Calculated properties

According to r2SCAN on HSE06 geometries, Mo on Al's site in wurtzite AlN (P63mc) (charge +2, spin 1/2, about Cs symmetry, nucleus: N with 1 Mo at 1.88 Å and 3 Al at 1.95 to 2.01 Å, 1.88 Å from the atom with the most spin) (remark: in a test radical the isotropic part was over 25% off the all-electron value) has an isotropic hyperfine parameter A_iso of ¹⁴N of -1.28 MHz and an axial part b of the ¹⁴N hyperfine interaction (A∥ = a_iso + 2b) of 1.71 MHz.

According to DFT-HSE06, Sc on Ga's site next to interstitial F in wurtzite GaN (P63mc) (charge 0, spin 1/2, about Cs symmetry, nucleus: N with 3 Ga at 1.89 to 1.95 Å and 1 F at 2.17 Å, with the most spin) (remark: this charge is never the stable one) has an isotropic hyperfine parameter A_iso of ¹⁴N of 32.9 MHz, an axial part b of the ¹⁴N hyperfine interaction (A∥ = a_iso + 2b) of 39.0 MHz, a ¹⁴N NQCC of 4.00 MHz, an EFG asymmetry (Vxx − Vyy)/Vzz of 0.00, a ∫(ρ↑ − ρ↓) dV over the atom's Voronoi cell of 0.809 electrons and a s-projected spin magnetization within the atom's PAW sphere of 0.022 electrons.